{"formula": "amorphous InGaZnO4 of low density (4.75 g/cm³)", "case": "Ga atom (bonded to 4 O; 3.18 Å from the defect) at interstitial H (charge -1; as H on metal; nearest metals Ga at 1.5 Å, Ga at 3.2 Å and In at 4.0 Å)", "xc": "LAK on r²SCAN geometries", "remark": "such values missed their lab check; a learned potential made the glass; usually not the lowest form at this charge", "⁷¹Ga QCC (C_Q) [MHz]": -14.3}